First-principles data

formula	space group	system	functional	formation energy (charge 0, Fermi level at VBM) [eV]	formation energy (charge -1, Fermi level at VBM) [eV]
LaYZn2As2O2	P4mm, #99	C_As, 1b position, fractional coordinates 0.5, 0.5, 0.8, optimal growth conditions for forming the defect	r2SCAN with HSE06 band edges	3.59	3.60